* Cd2MgS3 (P3m1): PBEsol conduction-band effective mass 0.16 m_e
* Pb2SnTiO6 (P4mm): LAK conduction-band effective mass 0.54 m_e
* Mg2SSe (R-3m), -2.4% biaxial strain in the (11-20) plane: mBJ conduction-band effective mass 0.37 m_e
* ZrGeSi2O8 (C2/m): AM05 conduction-band effective mass 0.94 m_e
* Al2AsBi (P3m1): mBJ (remark: doubtful: the gap is so narrow that the bands may be inverted) conduction-band effective mass 0.10 m_e
* cubic PbZrO3 (Pm-3m): PW91 conduction-band effective mass 0.28 m_e
* Sc2InAlO6 (R3): LDA conduction-band effective mass 0.53 m_e
* CdSiAs2 (I-42d), fixed ZnSiAs2 cell: PBE conduction-band effective mass 0.08 m_e
* YScAl4N6 (Cm), ε_biax = -0.75% in the (001) plane: PBE conduction-band effective mass 0.43 m_e
* Sc2BiAlO6 (R3): RPBE conduction-band effective mass 0.86 m_e
* Y2InGaO6 (R3), at 8 GPa: LAK conduction-band effective mass 0.38 m_e
* KInTe2 (I4/mcm), ε_biax = +3% in the (110) plane: PBE conduction-band effective mass 0.34 m_e
* Ge3Si3N8 (P-6), +3.6% biaxial strain in the (0001) plane: LDA conduction-band effective mass 0.34 m_e
* ZnSiN2 (R3m): PBE conduction-band effective mass 0.23 m_e
* Ga3AlP4 (P3m1), fixed Ga3AlAs4 cell: GLLB-SC conduction-band effective mass 0.13 m_e
* PbHgSeTe (R3m): PBE+D3(BJ) conduction-band effective mass 0.45 m_e